DFT results

formula, symmetry, case, method, result
fcc Ir, Fm-3m, +1.6% biaxial strain in the (111) plane, r²SCAN+D3(BJ), product of resistivity and electron mean free path in the ab plane 3.696 10⁻¹⁶ Ω m²; c-axis resistivity scaling figure of merit (ρ0λ) 3.886 10⁻¹⁶ Ω m²; ΔE vs. the undeformed cell 17.87 meV per atom; ⟨σ∥⟩ (tension positive) 12.27 GPa
CoCuFe3, No. 10, -, DFT-PBEsol, magnetic moment 1.68 μB/atom
AlIn3P4, No. 160, -, PET-OMAD-S (machine-learned potential), V/N 24.1 Å³ per atom
In3SbTe2, Immm, at 0.5 GPa, r²SCAN+SOC, V/N 29.1 Å³ per atom
GeSiSn2, No. 160, -, PET-OMAD-S (machine-learned potential), E_form 0.09 eV/atom
In4Sn, No. 12, +1.5% biaxial strain in the (001) plane, DFT-r2SCAN, V/N 27.0 Å³ per atom
RuPdNi2Si2, P4mm, -, DFT-HSE06, E_form -0.64 eV/atom
HfRuCoAl, F-43m, -, mBEEF, E_form -0.81 eV/atom